reduced-density amorphous InGaZnO4 (ρ = 5.53 g cm⁻³), Ga atom (with a share of the trapped electrons; neighbours O at 1.81, 1.85 and 1.89 Å; nearest metal Zn at 2.59 Å; 1.56 Å from the defect) at an O vacancy (charge 0; the missing O was bonded to 1 In, 1 Ga and 1 Zn; nearest metals Ga at 1.6 Å, In at 1.8 Å, Zn at 1.9 Å, Zn at 3.1 Å and Zn at 3.1 Å) | r2SCAN (remark: a learned potential made the glass; includes a lasting rearrangement of the glass) | gain of s electrons in the atom's sphere (relative to the same atom without the defect): 0.06